First-principles data

| Formula | Symmetry | Theory | Result |
|---|---|---|---|
| La2PdZn3Ga4 | P-4m2, no. 115 | r²SCAN | size of the Pd NMR quadrupolar coupling CQ 20.6 MHz; highest Pd NQR frequency 6.18 MHz |
| MgNi2O4 | Cm, no. 8 | r2SCAN+U | 3d orbital population per Ni atom (occupied states) 8.0; band center ε_3d − EF of occupied Ni states -3.84 eV; 2p orbital population per O atom (occupied states) 5.1; band center ε_2p − EF of occupied O states -3.65 eV |
| Ca5Rh2Sb | I4/mcm | r²SCAN | ρλ product along the least favorable axis 46.2 ×10⁻¹⁶ Ω m²; spin polarisation of the current -8 % |
| WSb3(PO4)6 | R3, no. 146 | r2SCAN+U | mean Bader atomic volume of tungsten 8.5 Å3; mean Bader atomic volume of antimony 12.1 Å3; mean Bader atomic volume of phosphorus 2.8 Å3; mean Bader atomic volume of oxygen 16.5 Å3 |
| Ta3AsSe3 | P6_3/m, no. 176 | HSE06 | computed energy gap 0.00 eV |
| Cu2TaSe4 | P-42m | r2SCAN+rVV10 | bulk elastic modulus 26 GPa |
| Sr2ZnIn4Ga3 | P-4m2, no. 115 | r²SCAN | density 6.13 g cm⁻³ |
| Rb3MnSc3Te8 | R-3m, no. 166 | r2SCAN+rVV10 | mean Bader atomic volume of rubidium 29.7 Å3; mean Bader atomic volume of manganese 13.6 Å3; mean Bader atomic volume of scandium 11.7 Å3; mean Bader atomic volume of tellurium 45.5 Å3 |